Calculated properties

bare monoclinic ZrO2(-111), surface Zr atom (bonded to 6 O, and to O of the adsorbate; 0.8 Å below the adsorbate-free surface's top heavy atom; one of 2 alike) beside reacted H2O2 (split into HO2 (on Zr) and H (on O)), coverage 0.75 per nm² | HSE06 ΔSCF on r²SCAN+rVV10 geometries (remark: its lab check passed, but had no case like this; its calibration, in a metal, may not carry over; other products may be lower; less sure for a transition metal in a compound) | Zr 3d5/2 XPS binding energy referred to the vacuum level of the surface before adsorption and calibrated to a single measured peak 186.71 eV